F atom transfer from adsorbed PF₂ to the Si-terminated NiSi₂(111) surface, leaving PF* was studied in harmonic transition-state theory on optB88-vdW//rev-vdW-DF2 (remark: the same calculation in rev-vdW-DF2 missed its lab check on barriers), where its log10 of the forward rate constant in s⁻¹ at 200 °C equals 5.1, its log10 of the forward rate constant in s⁻¹ at 300 °C equals 6.4, its log10 of the forward rate constant in s⁻¹ at 400 °C equals 7.3 and its log10 of the reverse reaction rate per site in s⁻¹ at unit coverages and 300 °C equals -1.4.
Within ωB97X-D3(BJ), gaseous MoH6⁺ (doublet, rearranged, cation of: molybdenum hexahydride) is found to have a minimum Mo-H distance of 1.755 Å.
Within r2SCAN on r2SCAN+rVV10 geometries, a surface O atom (bonded to 2 H and Hf; donating an H bond to Cl; 0.2 Å above the adsorbate-free surface's top heavy atom) beside reacted Si2Cl6 (split into Cl5Si2 (on Hf and O) and Cl (on Hf)) on hydroxylated m-HfO₂(-111) slab with 2.3 singly coordinated and 2.3 bridge-bonded OH groups per nm² of surface (coverage 0.76 per nm²) (remark: other products may be lower) is found to have an O Bader charge (ground state) of -1.34 e and a Q_Bader of O (final state, incl. core-hole charge) of -0.88 e.
Within scalar-relativistic PBE0, a free pair of neutral lithium and rhodium atoms (lowest electronic state found, relative to the separate atoms) (remark: not checked against measurements) is found to have a V(r = 0.35 Å) of 807.6 eV, a V(r = 0.4 Å) of 565.9 eV, a V(r = 0.45 Å) of 404.6 eV, a V(r = 0.5 Å) of 295.2 eV, a V(r = 0.6 Å) of 166.2 eV and a V(r = 0.7 Å) of 98.33 eV.
missing oxygen atom in amorphous In-Ga-Zn oxide with In, Ga and Zn in the atomic ratio 3:1:1 (168-atom sample no. 3, Fermi level at the conduction band minimum, against ½O2) was studied in r2SCAN (remark: a learned potential made the glass; not checked against measurements; the neutral vacancy may ionise in a larger cell), where its E_form (q = 0, most stable site) equals 2.38 eV.
An interstitial O atom adjacent to a B atom occupying a C lattice site (Oᵢ–B_C) in 4H-silicon carbide (4H polytype, charge 0, spin 1/2, on the hexagonal site of C, about Cs symmetry, nucleus: Si with 1 O at 1.63 Å and 3 C at 1.85 Å, 2.68 Å from the atom with the most spin) was studied in HSE06 (remark: this charge is never the stable one; the isotropic part lacks core polarization), where its ²⁹Si isotropic hyperfine coupling constant equals -58.5 MHz and its ²⁹Si anisotropic hyperfine parameter b (with A∥ = a + 2b) equals -5.09 MHz.
a free pair of neutral nickel and tin atoms (lowest electronic state found, the interaction energy over the bare nuclei's repulsion) was studied in scalar-relativistic r2SCAN (remark: not checked against measurements), where its φ(r = 0.3 Å) equals 0.130, its φ(r = 0.35 Å) equals 0.102, its φ(r = 0.4 Å) equals 0.0813, its φ(r = 0.45 Å) equals 0.0659, its φ(r = 0.5 Å) equals 0.0525 and its φ(r = 0.6 Å) equals 0.0333.
Within r2SCAN + a Boltzmann size-effect model, ScGe (scandium monogermanide) (space group Cmcm) ((011) top surface, current in that plane and perpendicular to [100], single crystal with fully diffuse surfaces) (remark: not checked against measurements; its bulk resistivity comes from a calculation that missed its lab check) is found to have a ρ_film (5 nm, 295 K) of 74.8 μΩ·cm, a ρ_film (10 nm, 295 K) of 51.7 μΩ·cm and a ρ_film (20 nm, 295 K) of 40.3 μΩ·cm.
the gas-phase dissociative electron attachment e⁻ + SbOBr → SbO⁻ + Br was studied in r2SCAN-D4//ωB97X-D3(BJ) (remark: not checked against measurements), where its thermochemical threshold Eth(0 K) equals 1.33 eV.
gaseous SiFI (name: fluoroiodosilylene) was studied in binary-encounter-Bethe (BEB) theory on Hartree-Fock orbitals with an ωB97M-V threshold (remark: not checked against measurements), where its σ_ion (total, electron impact, 70 eV) equals 9.02 Å², its σ_ion (total, electron impact, 100 eV) equals 8.44 Å², its σ_ion (total, electron impact, 200 eV) equals 6.40 Å², its σ_ion (total, electron impact, 500 eV) equals 3.65 Å² and its σ_ion (total, electron impact, 1000 eV) equals 2.19 Å².
An Y atom occupying a Ti lattice site adjacent to a F atom occupying an O lattice site (Y_Ti–F_O) in anatase titanium dioxide (space group I4₁/amd) (charge 0, atom: O with 2 Ti at 1.91 to 1.92 Å and 1 Y at 2.23 Å, 2.2 Å from the defect) was studied in r2SCAN ΔSCF (remark: such values missed their lab check), where its O 1s core-level shift relative to the perfect crystal equals -0.26 eV, its initial-state O 1s binding-energy shift with respect to the pristine crystal equals -0.31 eV and its final-state contribution to the O 1s core-level shift relative to the perfect crystal equals 0.05 eV.
the reaction PF3* → PF2* + F* on Ni/Si-terminated NiSi(111) was studied in harmonic transition-state theory on r2SCAN+rVV10//rev-vdW-DF2 (remark: the same calculation in rev-vdW-DF2 missed its lab check on barriers), where its log10 of the forward rate constant in s⁻¹ at 200 °C equals 4.9, its log10 of the forward rate constant in s⁻¹ at 300 °C equals 6.2, its log10 of the forward rate constant in s⁻¹ at 400 °C equals 7.2, its log10 of the reverse reaction rate per site in s⁻¹ at unit coverages and 300 °C equals -4.3 and its log10 of the reactive sticking coefficient at 300 °C equals -0.9.
Within PBE0-D3(BJ)//ωB97X-D3(BJ), gaseous Nb(O)Me (name: methyloxoniobium) (remark: not checked against measurements) is found to have an IP_vert of 7.42 eV, an adiabatic ionization potential of 7.33 eV and an electron affinity (vertical) of 0.85 eV.
Within r2SCAN + T-matrix and Boltzmann transport, As on Sn's site in rutile SnO2 (space group P42/mnm) (charge +1, no free-carrier scattering, 1e20 defects/cm³, averaged over directions) (remark: this method missed its lab check on dopants that give free carriers) is found to have a κ_lat at 300 K with the defects modeled as pure mass disorder of 44.5 W/m·K.
SiH2I2 adsorbed on Ge(100)-(2×1), with one Cl on each dimer atom (coverage 0.78 per nm², intact) was studied in RPBE-D3//r2SCAN+rVV10 (remark: not checked against measurements; at best metastable, as a reacted form is lower in r2SCAN+rVV10), where its adsorption energy, defined as E(adsorbate/surface) − E(surface) − E(free adsorbate) equals -0.30 eV.
Within CCSD(T)//ωB97X-D3(BJ), the gas-phase dissociation CuEt → Cu + C2H5 (remark: not checked against measurements) is found to have a bond dissociation energy at 0 K of 2.32 eV.
Within PBEsol ΔSCF on r2SCAN+rVV10 geometries, an O atom (bonded to S, and to Si of the surface; one of 2 alike) of intact adsorbed SO2 on clean CoSi₂(111) surface with Si–Co–Si trilayer termination (coverage 0.91 per nm²) (remark: not checked against measurements) is found to have a BE(O 1s) + Φ(adsorbate-free surface) − BE(O 1s, O bonded to S in SO₂ gas) of -3.41 eV.
Within r2SCAN+rVV10, the band of the symmetric Si-H stretch of SiH2 bonded to Cl and Si (one mode per cell) at the reacting site after the step SiH2Cl2(g) → SiH2Cl* + Cl* (at two bonded surface atoms (bare Si and bare Si)) on otherwise hydrogen-terminated Si(110) surface (1.3 nm² cell) (remark: not checked against measurements; this method's intensities are noisy on Si and Ge, and weak ones by twofold or more; the product may have lower forms) is found to have an infrared intensity per cell for polarization perpendicular to the surface of 1.9 km/mol.
Within r2SCAN+rVV10, the reaction Hf(NMe2)4 → C8H23HfN4* + H* (by C-H scission; Hf(NMe2)4 = tetrakis(dimethylamido)hafnium) at a full inhibitor layer of diethyl sulfide (bound by Et2S → C2H5S* + C2H5*; 2.5 per nm²), less one molecule per cell, on bare Ru(0001) (1.57 nm² cell) (remark: not checked against measurements; the inhibitors move aside, over an unknown barrier) is found to have a transition-state energy relative to the separated reactants of -0.50 eV, a surface reaction barrier starting from the adsorbed state of 0.77 eV and a TS energy on the inhibited surface relative to that on the uninhibited surface, each at its best site of 3.07 eV.
Within r2SCAN+rVV10, SrZrO₃ with the perovskite structure ((110) film at +2% biaxial strain, space group Pnma, pseudocubic axes a ≤ b) (remark: not checked against measurements) is found to have a lattice parameter along the a axis of 4.105 Å, a cell length b of 4.105 Å, a c-axis lattice constant of 4.182 Å, a V/Z of 70.43 Å^3, a mean angle subtended at a shared anion by adjacent octahedral cations of 156.1 deg and a maximum absolute deviation of the lattice angles α, β, γ from 90° of 2.2 deg.
Within PBEsol, perovskite-phase SrTiO₃ with Ca occupying 4 of the Sr sites in 8 formula units (one quasi-random cell, (001) film clamped to the lattice of SrRuO3, space group Pm, pseudocubic axes a ≤ b) (remark: not checked against measurements; the perovskite cell's tilts and polarity may come from its cation order; for one orientation of the dopants; the cell is polar, so this may be a frozen ferroelectric's response; omits the quantum motion that keeps real SrTiO3 non-polar; includes local shifts around the defects) is found to have an ionic polarisation (point-charge model, formal valences) of 31.5 μC cm⁻².
a substrate-free Hf₀.₅Zr₀.₅O₂ film 5 cation layers thick, cut parallel to the (101) plane of the tetragonal P42/nmc crystal (indexed on a 3.6 × 3.6 × 5.2 Å cell, Hf and Zr in alternate planes, 1×2 cell, bare) was studied in r2SCAN+rVV10 (remark: not checked against measurements), where its ⟨dM–O⟩ for μ_2-O at the higher-E_vac surface equals 2.06 Å, its Bader charge averaged over O atoms bound to 2 cations on the face of higher vacuum level equals -1.30 e, its ⟨dM–O⟩ for μ_3-O at the higher-E_vac surface equals 2.22 Å, its Bader charge averaged over O atoms bound to 3 cations on the face of higher vacuum level equals -1.34 e, its ⟨dM–O⟩ for μ_4-O at the higher-E_vac surface equals 2.21 Å and its Bader charge averaged over O atoms bound to 4 cations on the face of higher vacuum level equals -1.34 e.
the polar Pca2₁ phase of ZrO₂ with 12.5 cat.% Gd and 12.5 cat.% Nb (stress-free, one quasi-random Zr24Gd4Nb4O64 cell, uniform polarization reversal through the tetragonal structure) was studied in r2SCAN (remark: the same calculation in r2SCAN+rVV10 missed its lab check; real films switch at far lower fields), where its intrinsic coercive field from the maximum slope of the switching path, forward equals 4.3 MV/cm and its intrinsic switching field from the maximum slope of the energy path, backward equals 6.3 MV/cm.
A Ti atom (in Cl2Ti; bonded to 2 Cl, and to 4 Ir of the surface) of the adsorbed product of the step TiCl3* → TiCl2* + Cl* (earlier: TiCl4 dissociates at its bond to Cl) on clean (111) surface of iridium (coverage 0.98 per nm²) was studied in RPBE ΔSCF on r2SCAN+rVV10 geometries (remark: not checked against measurements; the product may have lower forms; less sure for a transition metal in a compound), where its Ti 2p3/2 BE shift from Ti with 4 bonded Cl neighbors in TiCl₄ vapor (WF of the adsorbate-free surface added) equals -4.56 eV.